First-principles data

At the LAK on r2SCAN geometries level, an O atom (bonded to 1 In, 1 Ga and 2 Zn; 3.30 Å from the defect) at an O vacancy (charge 0; the missing O was bonded to 3 In and 1 Zn; nearest metals In at 1.8 Å, Zn at 1.8 Å, In at 2.5 Å, In at 3.1 Å and Zn at 3.6 Å) in amorphous phase of In-Ga-Zn-O with 4:2:3 cation stoichiometry (remark: such values missed their lab check; a learned potential made the glass) shows a C_Q(¹⁷O) of -2.13 MHz.

At the r2SCAN meta-GGA level, the superlattice extrinsic stacking fault on (111) in titanium aluminide (P4/mmm) (with a shift of 1/6[11-2] on each of two neighbouring planes) (remark: rough) shows a normal displacement across the fault (positive for expansion) of -0.02 Å.